Computed values

orthorhombic Sc3SeS2 (Immm, orthorhombic)
functional: DFT (r2SCAN)
Vzz(Se): -3.33 ×10²¹ V/m²
EFG asymmetry (Se): 0.82
Vzz(S): 0.68 ×10²¹ V/m²
EFG asymmetry (S): 0.42
magnitude of the S quadrupole coupling constant: 1.15 MHz
max. NQR freq. (S): 0.589 MHz

orthorhombic Rb2KNaPb4 (Cmcm, orthorhombic)
functional: DFT (r2SCAN)
Vzz(Rb): -1.51 ×10²¹ V/m²
EFG asymmetry (Rb): 0.10
magnitude of the Rb quadrupole coupling constant: 4.86 MHz
max. NQR freq. (Rb): 2.44 MHz
Vzz(K): -0.97 ×10²¹ V/m²
EFG asymmetry (K): 0.76

monoclinic Mg2Ag3Ga4 (C2/m, monoclinic)
functional: DFT (r2SCAN)
Vzz(Mg): 0.16 ×10²¹ V/m²
EFG asymmetry (Mg): 0.57
magnitude of the Mg quadrupole coupling constant: 0.752 MHz
max. NQR freq. (Mg): 0.213 MHz

trigonal RbScSnCl6 (P312, trigonal)
functional: r2SCAN+rVV10
Vzz(Rb): -0.62 ×10²¹ V/m²
EFG asymmetry (Rb): 0.00
magnitude of the Rb quadrupole coupling constant: 2.01 MHz
max. NQR freq. (Rb): 1.01 MHz
Vzz(Sc): -0.158 ×10²¹ V/m²
EFG asymmetry (Sc): 0.00

monoclinic BaAgCuBr5 (C2/c, monoclinic)
functional: r2SCAN+U+rVV10
Vzz(Cu): -4.66 ×10²¹ V/m²
EFG asymmetry (Cu): 0.05
magnitude of the Cu quadrupole coupling constant: 24.8 MHz
max. NQR freq. (Cu): 12.4 MHz

tetragonal Sc5Zn4In (P4/mmm, tetragonal)
functional: DFT (r2SCAN)
Vzz(In): -7.79 ×10²¹ V/m²
EFG asymmetry (In): 0.00
magnitude of the In quadrupole coupling constant: 145 MHz
max. NQR freq. (In): 24.2 MHz

monoclinic Y4TeSeS2 (P2/m, monoclinic)
functional: DFT (r2SCAN)
Vzz(Te): 5.05 ×10²¹ V/m²
EFG asymmetry (Te): 0.52
Vzz(Se): 3.61 ×10²¹ V/m²
EFG asymmetry (Se): 0.44

orthorhombic AlTaO4 (Pbcn, orthorhombic)
functional: DFT (r2SCAN)
Vzz(Al): -0.56 ×10²¹ V/m²
EFG asymmetry (Al): 0.60
magnitude of the Al quadrupole coupling constant: 2.00 MHz
max. NQR freq. (Al): 0.565 MHz
Vzz(Ta): -11.3 ×10²¹ V/m²
EFG asymmetry (Ta): 0.55

BaCu4Al8 (I4/mmm)
functional: DFT (r2SCAN)
Vzz(Ba): 2.52 ×10²¹ V/m²
EFG asymmetry (Ba): 0.00
magnitude of the Ba quadrupole coupling constant: 14.4 MHz
max. NQR freq. (Ba): 7.20 MHz
Vzz(Cu): -2.10 ×10²¹ V/m²
EFG asymmetry (Cu): 0.66

monoclinic Na2Ag2PaTe4 (C2/m, monoclinic)
functional: r2SCAN+rVV10
Vzz(Na): 0.50 ×10²¹ V/m²
EFG asymmetry (Na): 0.20
magnitude of the Na quadrupole coupling constant: 1.25 MHz
max. NQR freq. (Na): 0.632 MHz
Vzz(Ag): 1.77 ×10²¹ V/m²
EFG asymmetry (Ag): 0.60

rhombohedral LaYSb2 (R-3m, rhombohedral)
functional: r2SCAN+rVV10
Vzz(La): 0.72 ×10²¹ V/m²
EFG asymmetry (La): 0.00
magnitude of the La quadrupole coupling constant: 3.59 MHz
max. NQR freq. (La): 0.770 MHz
Vzz(Y): -0.28 ×10²¹ V/m²
EFG asymmetry (Y): 0.00

AuSnS2 (R-3m)
functional: r2SCAN+rVV10
Vzz(Sn): 2.12 ×10²¹ V/m²
EFG asymmetry (Sn): 0.00
Vzz(S): 2.32 ×10²¹ V/m²
EFG asymmetry (S): 0.00
magnitude of the S quadrupole coupling constant: 3.89 MHz
max. NQR freq. (S): 1.94 MHz

monoclinic La2NiPt (P2_1/m, monoclinic)
functional: DFT (r2SCAN)
Vzz(Ni): 2.87 ×10²¹ V/m²
EFG asymmetry (Ni): 0.13
magnitude of the Ni quadrupole coupling constant: 11.2 MHz
max. NQR freq. (Ni): 5.64 MHz

tetragonal NbFeAl2 (P4/mmm, tetragonal)
functional: DFT (r2SCAN)
Vzz(Nb): 3.28 ×10²¹ V/m²
EFG asymmetry (Nb): 0.00
magnitude of the Nb quadrupole coupling constant: 25.3 MHz
max. NQR freq. (Nb): 4.22 MHz
Vzz(Fe): 3.77 ×10²¹ V/m²
EFG asymmetry (Fe): 0.00

tetragonal LaRhCuSi2 (I-4m2, tetragonal)
functional: DFT (r2SCAN)
Vzz(La): -0.67 ×10²¹ V/m²
EFG asymmetry (La): 0.00
magnitude of the La quadrupole coupling constant: 3.31 MHz
max. NQR freq. (La): 0.710 MHz
Vzz(Rh): -2.73 ×10²¹ V/m²
EFG asymmetry (Rh): 0.00

triclinic C24H12Br2O6 (P-1, triclinic)
functional: r2SCAN+rVV10
Vzz(Br): 78.2 ×10²¹ V/m²
EFG asymmetry (Br): 0.02
magnitude of the Br quadrupole coupling constant: 583 MHz
max. NQR freq. (Br): 292 MHz

tetragonal ZrMnGe (P4/nmm, tetragonal)
functional: DFT (r2SCAN)
Vzz(Zr): -3.18 ×10²¹ V/m²
EFG asymmetry (Zr): 0.00
magnitude of the Zr quadrupole coupling constant: 13.5 MHz
max. NQR freq. (Zr): 4.06 MHz
Vzz(Mn): -0.46 ×10²¹ V/m²
EFG asymmetry (Mn): 0.00

rhombohedral Rb3TlCe3Se8 (R-3m, rhombohedral)
functional: r2SCAN+rVV10
Vzz(Rb): -4.38 ×10²¹ V/m²
EFG asymmetry (Rb): 0.63
magnitude of the Rb quadrupole coupling constant: 14.1 MHz
max. NQR freq. (Rb): 7.52 MHz
Vzz(Tl): 0.64 ×10²¹ V/m²
EFG asymmetry (Tl): 0.00

RbCeGaS4 (P21/m)
functional: r2SCAN+rVV10
Vzz(Rb): 2.57 ×10²¹ V/m²
EFG asymmetry (Rb): 0.57
magnitude of the Rb quadrupole coupling constant: 8.30 MHz
max. NQR freq. (Rb): 4.37 MHz
Vzz(Ga): -3.21 ×10²¹ V/m²
EFG asymmetry (Ga): 0.64

tetragonal Ni14GaAs (P4/mmm, tetragonal)
functional: DFT (r2SCAN)
Vzz(Ga): -0.16 ×10²¹ V/m²
EFG asymmetry (Ga): 0.00
magnitude of the Ga quadrupole coupling constant: 0.675 MHz
max. NQR freq. (Ga): 0.337 MHz
Vzz(As): 0.95 ×10²¹ V/m²
EFG asymmetry (As): 0.00

rhombohedral NaTaBr6 (R-3, rhombohedral)
functional: r2SCAN+rVV10
Vzz(Na): -0.044 ×10²¹ V/m²
EFG asymmetry (Na): 0.00
magnitude of the Na quadrupole coupling constant: 0.110 MHz
max. NQR freq. (Na): 0.055 MHz
Vzz(Ta): -0.122 ×10²¹ V/m²
EFG asymmetry (Ta): 0.00

rhombohedral MgIn3Ga3 (R-3, rhombohedral)
functional: DFT (r2SCAN)
Vzz(Mg): -0.24 ×10²¹ V/m²
EFG asymmetry (Mg): 0.00
magnitude of the Mg quadrupole coupling constant: 1.15 MHz
max. NQR freq. (Mg): 0.345 MHz
Vzz(In): -2.19 ×10²¹ V/m²
EFG asymmetry (In): 0.97

tetragonal ZnIrSbO6 (P4_2nm, tetragonal)
functional: DFT (r2SCAN)
Vzz(Zn): 2.83 ×10²¹ V/m²
EFG asymmetry (Zn): 0.56
magnitude of the Zn quadrupole coupling constant: 8.35 MHz
max. NQR freq. (Zn): 2.37 MHz
Vzz(Sb): 7.98 ×10²¹ V/m²
EFG asymmetry (Sb): 0.38

YSc2IO8 (Cmmm)
functional: DFT (r2SCAN)
Vzz(I): -4.47 ×10²¹ V/m²
EFG asymmetry (I): 0.78
magnitude of the I quadrupole coupling constant: 74.4 MHz
max. NQR freq. (I): 20.4 MHz

orthorhombic Sc4SnS2 (Cmcm, orthorhombic)
functional: DFT (r2SCAN)
Vzz(Sn): 8.17 ×10²¹ V/m²
EFG asymmetry (Sn): 0.75
Vzz(S): -1.32 ×10²¹ V/m²
EFG asymmetry (S): 0.50
magnitude of the S quadrupole coupling constant: 2.21 MHz
max. NQR freq. (S): 1.15 MHz

rhombohedral Ba2Au6GaSi2 (R-3m, rhombohedral)
functional: DFT (r2SCAN)
Vzz(Ba): -1.78 ×10²¹ V/m²
EFG asymmetry (Ba): 0.00
magnitude of the Ba quadrupole coupling constant: 10.2 MHz
max. NQR freq. (Ba): 5.08 MHz
Vzz(Ga): -7.64 ×10²¹ V/m²
EFG asymmetry (Ga): 0.00

trigonal MgRhTeO6 (P-31c, trigonal)
functional: DFT (r2SCAN)
Vzz(Te): 5.69 ×10²¹ V/m²
EFG asymmetry (Te): 0.00
Vzz(O): -11.1 ×10²¹ V/m²
EFG asymmetry (O): 0.59
magnitude of the O quadrupole coupling constant: 6.86 MHz
max. NQR freq. (O): 1.94 MHz

PtAsS (P213)
functional: DFT (r2SCAN)
Vzz(As): 18.0 ×10²¹ V/m²
EFG asymmetry (As): 0.00
magnitude of the As quadrupole coupling constant: 135 MHz
max. NQR freq. (As): 67.6 MHz
Vzz(S): 4.65 ×10²¹ V/m²
EFG asymmetry (S): 0.00

tetragonal Hf2TiIn (P4/mmm, tetragonal)
functional: DFT (r2SCAN)
Vzz(Hf): -1.31 ×10²¹ V/m²
EFG asymmetry (Hf): 0.00
magnitude of the Hf quadrupole coupling constant: 107 MHz
max. NQR freq. (Hf): 22.9 MHz
Vzz(Ti): 4.28 ×10²¹ V/m²
EFG asymmetry (Ti): 0.00

orthorhombic Ba3ThF10 (Cmcm, orthorhombic)
functional: DFT (r2SCAN)
Vzz(Th): 37.3 ×10²¹ V/m²
EFG asymmetry (Th): 0.77
magnitude of the Th quadrupole coupling constant: 2808 MHz
max. NQR freq. (Th): 771 MHz

orthorhombic Cs2ZnSiS4 (Fddd, orthorhombic)
functional: r2SCAN+rVV10
Vzz(Cs): 8.87 ×10²¹ V/m²
EFG asymmetry (Cs): 0.46
magnitude of the Cs quadrupole coupling constant: 0.736 MHz
max. NQR freq. (Cs): 0.154 MHz
Vzz(Zn): -1.90 ×10²¹ V/m²
EFG asymmetry (Zn): 0.19

cubic Na4Ga3Si3O12Cl (P-43n, cubic)
functional: DFT (r2SCAN)
Vzz(Na): -0.117 ×10²¹ V/m²
EFG asymmetry (Na): 0.00
magnitude of the Na quadrupole coupling constant: 0.295 MHz
max. NQR freq. (Na): 0.147 MHz
Vzz(Ga): -1.12 ×10²¹ V/m²
EFG asymmetry (Ga): 0.00